Calculated properties

Zn2In2S5, free-standing 2D crystal | PBEsol (remark: doubtful) | work function 7.04 eV
orthorhombic CdGeAsP (I212121) | HSE06 | median optical transition energy 4.165 eV
tetragonal Pb4Se3Te (P4/mmm), P atom occupying a Te lattice site, 1-in-4 replacement | MS1 (remark: doubtful: it includes the strain energy of another functional's geometry) | substitution energy 1.37 eV
trigonal TiSn3S6Te2 (P3m1), P atom occupying a S lattice site (site 3 of 6), 1-in-24 replacement | PET-OMAD-S (machine-learned potential) (remark: doubtful: it includes the strain energy of another functional's geometry) | substitution energy 1.57 eV
Hg10SSeTe8 (P1), neutral Hg vacancy (site 2 of 10), 40-atom cell, from the pure elements | SevenNet-l3i5 (machine-learned potential) | formation energy 0.60 eV
cubic MgIrRhAl (F-43m), (110) surface, 6.4-Å-thick slab | PBEsol | work function 4.58 eV
monoclinic Ti3Se4 (C2/m), (010) surface, 8.7-Å-thick slab | HSE06 | density of states N(E) averaged over approximately EF ± 0.2 eV 0.403 states/eV per atom
cubic Zn4P6N12Se (I-43m) | r²SCAN | a 8.225 Å; vs measured: a = 8.239 Å (cubic)
tetragonal Rb4OBr2 (I4/mmm), (100) surface, 8.1-Å-thick slab | HSE06 | calculated direct band gap 1.481 eV
monoclinic Hf5NbIn2 (C2/m), Zn atom occupying an In lattice site, 1-in-8 replacement | BEEF-vdW (remark: doubtful: it includes the strain energy of another functional's geometry) | substitution energy 0.17 eV
MgS2 (Pa-3), (001) surface, 9.1 Å film | r²SCAN | ionization energy 5.80 eV
Pt5Cu7 (C2/m), neutral Cu-on-Pt antisite (site 3 of 3), 36-atom cell | HSE06 | density of states N(E) averaged over approximately EF ± 0.4 eV 0.327 states/eV per atom
monoclinic MgGaSnN3 (Cc), neutral antisite Mg on the Sn sublattice, pure-element reservoirs, 36-atom supercell | PET-OMat-S (machine-learned potential) | formation energy 1.36 eV
wurtsalt ZnZrN2 (P3m1), (11-20) surface, 9.8 Å film | HSE06 | surface energy 1.52 J/m2
orthorhombic Ta5Nb6Pd (Immm), neutral vacant Nb site (next to 1 Pd and 7 Ta), pure-element reservoirs, 24-atom supercell | SevenNet-l3i5 (machine-learned potential) | formation energy 2.25 eV
Ca2RhPt3Ga4 (P-4m2), neutral C interstitial, 30-atom cell, from the pure elements | r²SCAN | formation energy 3.01 eV
Au3Ag2 (I4/mmm), neutral Au vacancy (next to 4 Ag and 8 Au), 25-atom cell, Ag-rich | PBEsol | formation energy 0.78 eV
BaFeRhP2 (I-4m2) | r²SCAN | mean atomic volume 18.9 Å³ per atom
orthorhombic BaMgF4 (Cmc21), Zn atom occupying a Mg lattice site, 1-in-4 replacement | MS-PBEl (remark: doubtful: it includes the strain energy of another functional's geometry) | substitution energy 3.85 eV
orthorhombic Fe5Pt2PdNi2 (Pmmm) | HSE06 (remark: doubtful: the cells may be in different spin or electronic states, so their differences needn't come from the stated change) | density of states N(E) averaged over approximately EF ± 0.2 eV 0.367 states/eV per atom | spin polarisation in the vicinity of the Fermi level -45.88 % | maximum local spin moment 3.431 μB
orthorhombic MgCd2SSe2 (Cmc21), (100) surface, 6.3-Å-thick slab | HSE06 | ionization energy 6.73 eV
orthorhombic Mg3ZnSn2O8 (Imm2), neutral vacant O site (next to 1 Mg, 2 Sn and 1 Zn), pure-element reservoirs, 28-atom supercell | PBEsol | formation energy 4.39 eV
tetragonal Sr5Bi2O2 (P4/mmm), Cl atom occupying an O lattice site, 1-in-8 replacement | BLYP (remark: doubtful: it includes the strain energy of another functional's geometry) | substitution energy 2.22 eV
C15 TiCo2 (Fd-3m) | revTPSS | magnetization M 0.47 Bohr magnetons per atom